[PBEsol ΔSCF on HSE06 geometries] amorphous Al2O3 with an orthorhombic Hf0.5Zr0.5O2(100) overlayer, Al atom (bonded to 4 O at 1.76 to 1.83 Å; 3.3 Å from the defect's centre; 3.8 Å into the amorphous Al2O3 from the interface) at interstitial H (charge +1; 1.5 Å into the amorphous Al2O3 from the interface) in a stack (remark: atoms' shifts narrowly missed their lab check; one small model of the interface; the alloy is an ordered stand-in; the frozen core made Al's shifts 12% off in test molecules): EB(Al 2p, with defect) − EB(Al 2p, same atom without defect) = 0.20 eV, Al 2p ΔBE, initial-state part (with defect minus without, same atom) = 0.20 eV, final-state component of the Al 2p CLS vs. the same atom in the defect-free cell = 0.00 eV
[r²SCAN on HSE06 geometries] zinc(II) oxide (ZnO), zinc vacancy (VZn), charge 0, spin 1, about Cs symmetry, nucleus: O with 4 Zn at 1.96 to 1.98 Å, 3.02 Å from the atom with the most spin, mean of 2 alike: nuclear quadrupole coupling constant of ¹⁷O = -0.56 MHz, spin density integrated over the atom's Voronoi cell = 0.037 electrons
[transition-state theory on rev-vdW-DF2] single Cl atom adsorbed on the distorted bare (100) surface of cubic TaN (remark: the same calculation in r2SCAN+rVV10 missed its lab check on barriers; the saddle is unconfirmed; a soft, vacancy-free slab, unlike the real crystal): hop frequency per pathway in the second easiest direction at 25 °C = 9200 s⁻¹, hop frequency per pathway in the second easiest direction at 100 °C = 450000 s⁻¹, hop frequency per pathway in the second easiest direction at 250 °C = 3.8e+07 s⁻¹, hop frequency per pathway in the second easiest direction at 400 °C = 4.4e+08 s⁻¹
[ωB97M-V/SMD//B3LYP-D4 with no outer waters] Zn(C2H4O7P2)(H2O)3²⁻ ion in water solution, distorted trigonal bipyramidal, singlet, ligand bound by 2 phosphoryl O, protonated at alcohol O; ligand, in any protonation state: 1-hydroxyethane-1,1-diphosphonate: highest occupied molecular orbital (HOMO) energy = -9.203 eV, E_LUMO (possibly a diffuse state) = 0.558 eV, Gibbs energy of solvation in a continuum solvent = -979.6 kJ/mol, dipole moment about the center of mass = 22.45 D
[r²SCAN+rVV10//rev-vdW-DF2] dissociation of adsorbed HCOOH into adsorbed COOH and H on Mo(110) with 1.7 preadsorbed ethylbenzene molecules per nm², 1.75 nm² cell, PhEt: ethylbenzene (remark: the same calculation in rev-vdW-DF2 missed its lab check on clean surfaces' barriers; the barrier may be too high, as the path starts above the reactants' lowest state; the search may have missed a lower arrangement of the layer; any barrier to entering the layer is left out): transition-state energy relative to the gas-phase reactant = -1.53 eV
[PBEsol on r²SCAN+rVV10 geometries] free-standing (001) slab of tetragonal (P42/nmc) Hf0.5Zr0.5O2 with 2 cation layers, Miller indices referred to a 3.6 × 3.6 × 5.2 Å cell, alternating Hf and Zr planes, 2 H2O adsorbed per 26 Å² cell on each surface (remark: not checked against measurements; the film left that phase as it relaxed, and what it became depends on the search): surface excess energy per unit area relative to the parent crystal and gaseous H2O at 0 K, averaged over both sides = -0.275 J/m^2, total energy referenced to the bulk monoclinic (P21/c) crystal and isolated H2O molecules at T = 0 K = -113.5 meV per cation
[optB86b-vdW on r²SCAN geometries] titanium monocarbide (TiC) (space group Fm-3m), gold atom occupying a carbon lattice site (AuC), chemical-potential range limited by precipitation of the pure elements or by vacancies forming spontaneously, without other compounds as competing phases (remark: not checked against measurements): Au impurity formation energy in the Ti-rich limit, referenced to bulk Au = 3.94 eV, Au impurity formation energy in the C-rich limit, referenced to bulk Au = 4.80 eV
[B2GP-PLYP-D3(BJ)//ωB97X-D3(BJ)] gas-phase electron-impact dissociative ionization e + GeCl2Br → GeCl2⁺ + Br + 2e (remark: not checked against measurements): 0 K thermochemical threshold energy = 11.48 eV
[scalar-relativistic LDA] an isolated pair of neutral Cu and I atoms, lowest electronic state found, spin-unrestricted (remark: unlike r2SCAN's): difference between the numbers of majority- and minority-spin electrons at 0.4 Å = 2, difference between the numbers of majority- and minority-spin electrons at 0.6 Å = 0.00
[rev-vdW-DF2] clean (111) facet of Cu2O, ordered monolayer of the phosphonic acid C6H6F9O3P (R-PO(OH)2 → RPO3H* + H*, R = 1H,1H,2H,2H-perfluorohexyl, H* on a surface anion), packing density 2.15 molecules/nm², 2 per supercell (remark: this kind of calculation missed its lab check; a non-stoichiometric surface may be more stable; a proton has passed between the heads, so the equation gives their average form; includes a rearrangement of the surface): monolayer thickness d between the uppermost atoms of the uncoated substrate and of the molecules, neglecting H = 6.8 Å
[PBEsol ΔSCF on r²SCAN+rVV10 geometries] bare Si(100) p(2×2) surface with tilted dimers, F atom (bonded to Si of the surface; one of 2 alike) of reacted XeF2 (split into Xe (with no bond to the surface) and 2 × F (on Si)), adsorbate coverage of 0.85 per nm² (remark: its lab check passed, but had no case like this; other products may be lower): F 1s core-electron binding energy (CEBE) from the adsorbate-free substrate's vacuum level on a scale anchored to one measured line = 690.37 eV
[r²SCAN-D4//ωB97X-D3(BJ)] dissociative attachment process e + XeF2 → F⁻ + XeF in the gas phase (remark: not checked against measurements): 0 K thermochemical threshold energy = -0.96 eV